Simulation summary

Sr3CaCu2Sb2 (space group P-4m2) by DFT (LDA) => mixing energy relative to Sr2CuSb and Ca2CuSb in the Fm-3m structure 9.050 meV atom⁻¹
SrCaCuSb (space group I-4m2) by hybrid DFT (HSE06) => mixing energy relative to Sr2CuSb and Ca2CuSb in the Fm-3m structure 11.97 meV atom⁻¹